Simulation summary

According to PBEsol, interstitial O at the Σ5 (210)[001] symmetric tilt grain boundary in fcc Cu (one O atom per 0.14 nm² of GB area, tension normal to the GB at 0 K, lateral lattice parameters fixed, 30-site bicrystal, minimum width 3.6 Å, GB spacing 12 Å) (remark: not checked against measurements) has a last normal stress before it first gives way of 6.6 GPa. At the r²SCAN level, the Σ21 (4-21)[11-2] symmetric tilt grain boundary in diamond-cubic C shows a distance of closest approach between C atoms of 1.46 Å. According to B2GP-PLYP-D3(BJ)//ωB97X-D3(BJ), the loss of O⁻ from OsOF3 on gas-phase electron attachment to leave neutral OsF3 (remark: not checked against measurements) has a thermochemical threshold at 0 K of 4.21 eV. According to B2GP-PLYP-D3(BJ)//ωB97X-D3(BJ), gas-phase GeF2(OH) fragmentation yielding GeF2 and OH (remark: not checked against measurements) has a BDE at 0 K of 1.93 eV. According to ωB97M-V//ωB97X-D3(BJ), gaseous AuI⁺ (cation of: gold monoiodide) has a spin multiplicity of the ground state of 2. At the LAK on r2SCAN geometries level, a Ga atom (bonded to 4 O; 3.43 Å from the defect) at an O vacancy (charge 0; the missing O was bonded to 1 In, 1 Ga and 2 Zn; nearest metals Ga at 1.7 Å, Zn at 1.8 Å, Zn at 2.3 Å, In at 2.4 Å and Zn at 3.2 Å) in amorphous form of InGaZnO4 (remark: such values missed their lab check; a learned potential made the glass) shows a nuclear quadrupole coupling constant C_Q of ⁷¹Ga of 7.3 MHz. According to LAK ΔSCF on r2SCAN geometries, a Zn atom (neighbours O at 1.91, 1.93, 1.98 and 2.08 Å; nearest metal Zn at 2.87 Å) in amorphous In-Ga-Zn-O (In:Ga:Zn = 2:2:1) (no defects, quench #1) (remark: not checked against measurements; a learned potential made the glass) has a Zn 2p XPS binding energy shift vs. the mean over Zn atoms in the defect-free film of 0.18 eV. According to HSE06-D3(BJ)//r2SCAN+rVV10, the reaction Al* + F* + HBr(g) → AlBr* + HF(g) at the added Al atom (originally bonded to 5 F) on (01-12) face of α-AlF3 after addition of one AlF3 formula unit (cell area 1.92 nm²) (remark: not checked against measurements) has a ligand uptake energy (negative = exothermic) of 0.23 eV.